Mo5VNb2 (I4/mmm), Ta dopant on a Nb site, Ta doping level: 25% by hybrid DFT (HSE06) -> density of states within about 0.4 eV of the Fermi energy 0.503 states/eV per atom
Cu2In3 (P-3m1), neutral In vacancy (6-fold site), 30-atom cell by hybrid DFT (HSE06) -> density of states within about 0.4 eV of the Fermi energy 0.300 states/eV per atom
alpha-Ta2C by DFT (PBEsol) -> density of states within about 0.4 eV of the Fermi energy 0.288 states/eV per atom
BiLa4SbAsTe (P-1) by DFT (r2SCAN) -> density of states within about 0.4 eV of the Fermi energy 0.331 states/eV per atom, alloy formation enthalpy from the P-1 parent compounds La4BiAs2Te and La4BiSb2Te -4.010 meV/atom
BaIr2B2 (I4/mmm) by r2SCAN+rVV10 -> density of states within about 0.4 eV of the Fermi energy 0.262 states/eV per atom
Cu3Nb4 (Cmmm), Mo dopant on a Nb site (15-fold site), on 1 of 16 sublattice sites by DFT (PBEsol) -> density of states within about 0.4 eV of the Fermi energy 0.877 states/eV per atom
ScPd5S (P4/mmm), neutral Sc interstitial, 28-atom cell by optB88-vdW -> density of states within about 0.4 eV of the Fermi energy 0.399 states/eV per atom
Cu3Au13 (Amm2) by DFT (PBEsol) -> density of states within about 0.4 eV of the Fermi energy 0.281 states/eV per atom